{"formula": "amorphous ternary oxide containing indium and gallium in a mole ratio of 1 to 5", "case": "O atom (neighbours Ga at 1.84 Å (which has 4 O), Ga at 1.89 Å (4 O), Ga at 1.95 Å (5 O); 2.39 Å from the defect) at an O vacancy holding one H (charge +1; as H on metal; the missing O was bonded to 4 Ga; nearest metals Ga at 1.9 Å, Ga at 2.2 Å, Ga at 2.3 Å, Ga at 2.5 Å and Ga at 3.3 Å)", "xc": "HSE06 ΔSCF on r2SCAN geometries", "remark": "not checked against measurements; a learned potential made the glass; without the cell's charged background, about 0.2 eV higher per unit of positive charge", "O 1s core-level shift (CLS) from the mean O binding energy in the pristine film [eV]": 0.56}
{"formula": "gaseous SiHFClBr", "case": "name: bromochlorofluorosilane", "xc": "G0W0@ωB97X-D3(BJ)//ωB97X-D3(BJ)", "remark": "not checked against measurements", "BE of occupied level 9 (levels counted from the highest, degeneracies grouped) [eV]": 24.8, "BE of occupied level 10 (levels counted from the highest, degeneracies grouped) [eV]": 26.2, "BE of occupied level 11 (levels counted from the highest, degeneracies grouped) [eV]": 38.0}
{"formula": "8-formula-unit PbTiO3 perovskite supercell with 6 Zr substituted for Ti", "case": "a single unstressed quasirandom cell of Cc symmetry, pseudocubic lattice parameters a ≤ b ≤ c", "xc": "PBEsol on r2SCAN+rVV10 geometries", "remark": "not checked against measurements", "average titanium Born charge along a [e]": 5.55, "average Born effective charge of Ti along the b axis [e]": 5.55, "average Born effective charge of Ti along the c axis [e]": 5.14, "average oxygen Born charge along a [e]": -3.14, "average Born effective charge of O along the b axis [e]": -3.14, "average Born effective charge of O along the c axis [e]": -3.05}
{"formula": "transition state of the gas-phase silylation Ni(Me-amd)2 + SiH4 → Ni(Me-amd)(SiH3) + HMe-amd", "case": "singlet path; HMe-amd: N,N'-dimethylacetamidine, Me-amd: N,N'-dimethylacetamidinate", "xc": "ωB97X-D3(BJ)", "Ni···N separation in the bond undergoing cleavage [Å]": 1.87, "Mayer bond index of the breaking Ni···N bond": 0.68, "H···Si separation in the bond undergoing cleavage [Å]": 1.71, "Mayer bond index of the breaking H···Si bond": 0.40, "d(Ni–Si) of the forming bond [Å]": 2.29, "Mayer bond order (MBO) of the Ni–Si bond being formed": 0.63}
{"formula": "intermetallic AuAl2", "sg": "Fm-3m, No. 225", "case": "V_Al–Br complex", "xc": "RPBE on rescaled r2SCAN geometries", "remark": "not checked against measurements; the lowest interstitial has a host atom off its site, which may take a high barrier to reach; in the undisturbed crystal it would dissolve less, bind to vacancies much more strongly and perhaps move faster", "common logarithm of the vacancy content per matrix atom that puts half of the Br in Br–vacancy complexes at 100 °C": -30.3, "common logarithm of the vacancy content per matrix atom that puts half of the Br in Br–vacancy complexes at 400 °C": -16.7, "common logarithm of the vacancy content per matrix atom that puts half of the Br in Br–vacancy complexes at 800 °C": -10.3}
{"formula": "amorphous SiO2 film on rutile-type SnO2(101)", "case": "Si atom (bonded to 4 O at 1.60 to 1.63 Å; 5.5 Å into the amorphous SiO2 from the interface) in a stack", "xc": "DFT-HSE06", "remark": "one small model of the interface", "IAO-derived net atomic charge q(Si) in the ground state [e]": 1.86}
{"formula": "bare monoclinic HfO2(-111)", "case": "one impact of a neutral 50 eV Ar atom, incident at 75° from the normal, on a line that passes 1.67 Å from Hf 0.9 Å below the top and 1.94 Å from O 0.4 Å below the top, slab at 0 K, at the moment of the greatest force on the projectile", "xc": "r2SCAN+rVV10 on r2SCAN geometries", "remark": "not checked against measurements; one trajectory, not a mean", "E_pot relative to the resting slab plus the isolated projectile [eV]": 5.65}
{"formula": "amorphous ternary oxide containing indium and zinc in a mole ratio of 1 to 1", "case": "O atom (neighbours Zn at 1.94 Å (which has 3 O), Zn at 2.01 Å (4 O), In at 2.11 Å (5 O), In at 2.19 Å (6 O); 2.62 Å from the defect) at an O vacancy with one H 2.7 Å away (charge 0; as H on metal; the missing O was bonded to 2 In and 1 Zn; the metals nearest to the vacant site are In at 1.7 Å, Zn at 2.1 Å, In at 2.2 Å, In at 3.1 Å and Zn at 3.7 Å)", "xc": "DFT-r2SCAN", "remark": "a learned potential made the glass; this form is never the stable one in HSE06", "atomic s spin population ρ_s in the PAW sphere [electrons]": 0.003, "p-projected spin density integrated over the atomic PAW sphere [electrons]": 0.038}
{"formula": "wurtzite GaN", "case": "Ge at the Ga position complexed with a Ga vacancy defect, N↑ − N↓ equivalent to 1 μB at q = -1 and 0 μB at q = -2", "xc": "HISS", "remark": "such values missed their lab check", "vertical transition energy for radiative electron capture, initial charge state -1 [eV]": 0.99, "E_opt (vertical), electron photoionization to the conduction band from charge -2 [eV]": 2.45, "vertical emission energy for radiative hole capture at charge state -2 [eV]": 1.61, "vertical valence-band-to-defect transition energy, initial charge -1 [eV]": 3.06}
{"formula": "amorphous ternary oxide containing gallium and zinc in a mole ratio of 2 to 1", "case": "Ga atom (with a share of the trapped electrons; neighbours O at 1.90, 1.92 and 1.97 Å; nearest metal Ga at 2.52 Å; 4.04 Å from the defect) at interstitial H (charge -1; as a hydroxyl; nearest metals Zn at 2.3 Å, Ga at 2.5 Å, Ga at 3.1 Å, Zn at 3.4 Å and Ga at 3.4 Å)", "xc": "DFT-r2SCAN", "remark": "such values missed their lab check; a learned potential made the glass; metals trap two of the electrons; the sign means little, as η is near 1", "nuclear quadrupole coupling constant C_Q of ⁷¹Ga [MHz]": 31.6, "quadrupolar asymmetry": 0.91}
{"formula": "BaTiO3 (barium titanium oxide)", "sg": "P4mm, No. 99", "case": "tetragonal perovskite cell, [101] tension, otherwise stress-free", "xc": "RPBE", "remark": "not checked against measurements; in r2SCAN the structure is unstable, or nearly so, even before it's strained; the structure may change to another form before the highest stress; the functionals may not fail in the same way; earlier instabilities weren't tested; the crystal gives way abruptly", "critical engineering strain ε_c at peak tensile stress [%]": 5.3}
{"formula": "short-circuited LaNiO3(001)/HfO2(001)/LaNiO3(001) capacitor with a polar Pca2_1 film and NiO2-terminated electrodes", "case": "t = 8 cation planes, cubic perovskite LaNiO3 electrode adopting the film lattice, abrupt interfaces, monodomain, P counted from cubic fluorite", "xc": "self-consistent HSE06 on r2SCAN+rVV10 geometries", "remark": "the same calculation in HSE06 missed its lab check; the electrode is strained by up to 6.6%; an electrode reconstructed; sensitive to spin; a band edge is near the Fermi level in r2SCAN+rVV10, so carriers may spill into the film; a hybrid is unreliable in the metal", "electron barrier Φ_e at the interface with negative bound polarization charge [eV]": 5.55, "Schottky barrier for electrons Φ_Bn (P toward the contact) [eV]": 5.29, "hole Schottky barrier height with polarization pointing away from the interface [eV]": 0.57, "depth of the valence-band maximum below the electrode Fermi level (P toward the interface) [eV]": 0.83}
{"formula": "clean AlAs(110)", "case": "reaction GaCl3(g) → GaCl2* + Cl* (dissociative adsorption; GaCl2 goes to the As atom and Cl to the Al atom) at two bonded surface atoms (bare Al and bare As), 1.36 nm² cell", "xc": "transition-state theory on RPBE//r2SCAN+rVV10", "remark": "r2SCAN+rVV10 missed its lab check on barriers; the saddle may be that of another motion", "log_10 k(400 °C) for barrier crossing by the adsorbed reactant (k in s⁻¹)": 9.7, "log_10 k(550 °C) for barrier crossing by the adsorbed reactant (k in s⁻¹)": 10.3, "log_10 k(700 °C) for barrier crossing by the adsorbed reactant (k in s⁻¹)": 10.7}
{"formula": "gas-phase dissociative ionization e⁻ + SeMe(OtBu) → SeMe + OtBu⁺ (rearranged) + 2 e⁻", "xc": "PBE0-D3(BJ)//ωB97X-D3(BJ)", "remark": "not checked against measurements", "thermochemical threshold at 0 K [eV]": 8.09}
{"formula": "splitting of surface-bound SiH2Cl2 into surface-bound SiH2Cl and one chlorine adatom on the Si termination of C54-TiSi2(111) precovered with CH3 at an areal density of 10.3 nm⁻²", "case": "in-plane cell area 1.36 nm²", "xc": "rev-vdW-DF2", "remark": "the layer has a lower arrangement that the search missed; the surface itself rearranges; the layer rearranges into a lower form than its reference; may include a further rebuilding of the surface; the barrier may be too low, as DFT didn't follow the whole path", "TS Cl···Si distance (bond cleavage) [Å]": 2.75, "magnitude of the imaginary vibrational wavenumber at the saddle point, slab kept rigid [cm^-1]": 140, "Bader charge on the adsorbate in the transition state (net) [e]": -0.69}
{"formula": "m-ZrO2", "case": "Ga at the Zr position complexed with N at the O position, charge -1, spin 1/2, on the O site with 3 Zr at a mean 2.09 Å, about C1 symmetry, nucleus: O with 4 Zr at 2.13 to 2.30 Å, 3.06 Å from the atom with the most spin", "xc": "DFT-HSE06", "remark": "this charge is never the stable one", "smallest-magnitude principal value of the ¹⁷O hyperfine tensor [MHz]": -2.37, "oxygen-17 hyperfine interaction tensor eigenvalue with the middle absolute value [MHz]": -2.41, "¹⁷O HFC principal value A_ii (greatest in magnitude) [MHz]": -8.34, "core-polarization contribution to the ¹⁷O isotropic hyperfine coupling constant [MHz]": 1.37}
{"formula": "B2H6 adsorbed on fluorinated bixbyite Y2O3(111), with 3.1 bridging F per nm²", "case": "coverage 0.52 per nm², intact", "xc": "r2SCAN+rVV10", "remark": "at best metastable, as a reacted form is lower in r2SCAN+rVV10", "d_min(H_ads-Y_surf) [Å]": 2.65, "maximum change in B–H bond length upon adsorption [Å]": 0.024}
{"formula": "(2×1) reconstruction of clean Si(001)", "case": "band of the Ge-Si stretch of SiH bonded to two Cl and Ge (one mode per cell) at the reacting site after the step SiH2Cl2(g) → SiHCl2* + H* (at the two atoms of one dimer (bare Ge and bare Ge)), in-plane cell area of 2.4 nm²", "xc": "DFT-PBEsol", "remark": "the product may have lower forms", "mean bond distance of the stretching bonds [Å]": 2.367}
{"formula": "a C dangling bond (backed by three Si) near the interface of Al2O3 on 4H-SiC(0001)", "case": "0.9 Å into the 4H-SiC from interface 2, the C face, (000-1), of 4H-SiC against Al2O3, total charge 0, reaction: C-H → bare C + H on a nearby anion", "xc": "HISS", "remark": "one path at one site in one model; the same calculation in HSE06 missed its lab check", "energy difference between final and initial states, E_f − E_i [eV]": 3.28}
{"formula": "reaction Ir(CO)2* → Ir(CO)* + CO* on Si-terminated IrSi(011) (axes b < a < c) precovered with 15.3 Si per nm²", "case": "in-plane cell area 1.57 nm²", "xc": "r2SCAN+rVV10//rev-vdW-DF2", "remark": "this method puts whole depositions too far uphill; the surface itself rearranges; the layer rearranges into a lower form than its reference; an adsorbed state may be short-lived; the layer is metastable", "reaction energy with each species adsorbed separately [eV]": 0.18}
{"formula": "Zn substituting for Al at the Σ5 (310)[001] symmetric tilt grain boundary in L1_2-Al3Sc", "case": "Al substitutional site, 0.4 Å off the boundary plane, 1 solute/1.06 nm²", "xc": "DFT-r2SCAN", "remark": "not checked against measurements", "segregation energy E_seg (zero: solute substituting in bulk Al3Sc, negative: bound) [eV]": -0.25}
{"formula": "the aqueous cleavage of the Si-N bond of Si(OSi(OH)3)(OH)2-NHSiH3 (a cluster model of nitride with silica on it) by H3PO4 with H3O⁺", "case": "3 further explicit waters, etchant at 1 mol/L, its parts already together, associative path", "xc": "B3LYP-D4/C-PCM", "remark": "this method missed its lab check; ωB97M-V's Si-N barriers are far below those from measured etch rates", "increase in Gibbs energy at 25 °C across the pair of points setting the barrier in ωB97M-V [kJ mol⁻¹]": 5.9}
{"formula": "NbN (niobium nitride)", "sg": "P-6m2, No. 187", "case": "Sb solute, rich limits from the elemental reference phases or the onset of spontaneous vacancy formation, neglecting secondary compound phases", "xc": "optB86b-vdW on r2SCAN geometries", "remark": "the same calculation in r2SCAN missed its lab check", "activation energy for Nb-vacancy-mediated diffusion at equilibrium under Nb-rich conditions, referenced to the most stable site [eV]": 6.41, "equilibrium activation energy for diffusion by the Nb vacancy mechanism, relative to its most stable site (N-rich limit) [eV]": 3.74}
{"formula": "amorphous 2:3:1 indium-gallium-zinc oxide", "case": "Ga atom (bonded to 5 O; 2.58 Å from the defect) at interstitial H (charge +1; as a hydroxyl; nearest metals Ga at 2.6 Å, Ga at 2.6 Å, In at 2.7 Å, Zn at 2.8 Å and Ga at 2.8 Å)", "xc": "DFT-r2SCAN", "remark": "such values missed their lab check; a learned potential made the glass; includes a lasting rearrangement of the glass; the sign means little, as η is near 1", "nuclear quadrupole coupling constant C_Q of ⁷¹Ga [MHz]": -22.5, "quadrupolar asymmetry": 0.90}